W(110), with half a layer of O in threefold hollows (2×1), reaction C4H9S* → C4H8 + S* + H* at a full inhibitor layer of butanethiol (bound by BuSH → C4H9S* + ½ H2; 5.3 per nm²), 1.70 nm² cell by transition-state theory on r²SCAN+rVV10 (remark: this method missed its lab check on layers' densities and losses; with estimated vibrations) -> log10(ν_des / s⁻¹) of the gaseous product at 250 °C 17.0
amorphous HfO₂ film surface with an areal OH density of 6.7/nm², reaction Si2H6 → SiH2(SiH3)* + H*, 1.19 nm² cell, gas at 10 Pa by transition-state theory on r²SCAN+rVV10 (remark: this method missed its lab check on sticking probabilities; a lower path may exist; one patch of a glass that a learned potential made; other bonds change too; the saddle may be that of another motion; with estimated vibrations) -> log10 of the pre-exponential factor for the reaction from the adsorbed state in s⁻¹ at 250 °C 10.7, log10 of the first-order rate constant for reaction of the adsorbed species, in s⁻¹, at 250 °C 2.9
amorphous Si₃N₄ with 4.3 NH₂ and 4.3 NH per 100 Å² of surface, HfCl4 adsorbed on a full inhibitor layer of phenol (bound by phenol → C6H5O* + H*; 1.7 per nm²), less one molecule per cell,, 1.16 nm² cell by transition-state theory on HSE06-D3(BJ)//r²SCAN+rVV10 (remark: not checked against measurements; one patch of a glass that a learned potential made; the slab has a lower form; with estimated vibrations) -> kB T² d ln k_des/dT for molecular desorption at 250 °C 2.24 eV, log10 k_des (k_des in s⁻¹) for desorption of the intact molecule at 150 °C -7.9, log10 k_des (k_des in s⁻¹) for desorption of the intact molecule at 250 °C -2.8, log10 k_des (k_des in s⁻¹) for desorption of the intact molecule at 350 °C 0.6
bare ruthenium(0001), tricarbonyl(trimethylenemethane)ruthenium adsorbed on a full inhibitor layer of diethyl disulfide (bound by Et2S2 → 2 C2H5S*; 2.5 per nm²), less one molecule per cell,, 1.57 nm² cell by rev-vdW-DF2//r²SCAN+rVV10 (remark: not checked against measurements) -> adsorption energy for molecular (undissociated) adsorption, negative if favourable -1.27 eV
pristine (100) surface of TiN, reaction CoCp2 → C10H9Co* + H* (by C-H scission, with the H going to the surface's N; CoCp2 = bis(cyclopentadienyl)cobalt), 1.16 nm² cell by r²SCAN+rVV10 -> newly formed H-N bond length in the product 1.04 angstrom
amorphous SiO2 with 4.1 OH per nm², MoO2Cl2 adsorbed on a full inhibitor layer of (dimethylamino)dimethyl(3,3,3-trifluoropropyl)silane (bound by SiMe2(C2H4CF3)(NMe2) + H* → SiC5H10F3* + C2H7N; 2.1 per nm²), 1.45 nm² cell by transition-state theory on r²SCAN+rVV10 (remark: not checked against measurements; one patch of a glass that a learned potential made; the slab has a lower form; with estimated vibrations) -> log10 k_des (k_des in s⁻¹) for desorption of the intact molecule at 250 °C 12.5
bare copper(111), reaction Ru(tmm)(CO)3 → Ru(tmm)(CO)2* + CO* (Ru(tmm)(CO)3 = tricarbonyl(trimethylenemethane)ruthenium) at a full inhibitor layer of aniline (bound by aniline → C6H6N* + ½ H2; 5.4 per nm²), less one molecule per cell,, 1.48 nm² cell, gas at 10 Pa by transition-state theory on rev-vdW-DF2//r²SCAN+rVV10 (remark: not checked against measurements; a surface atom is drawn up, over an unknown barrier; from a constrained structure, not a true saddle; the final products' energy is unknown; with estimated vibrations) -> base-10 logarithm of the per-site net rate in s⁻¹ at 150 °C, assuming no competing reactions -34.2, base-10 logarithm of the per-site net rate in s⁻¹ at 250 °C, assuming no competing reactions -27.9, base-10 logarithm of the per-site net rate in s⁻¹ at 350 °C, assuming no competing reactions -23.6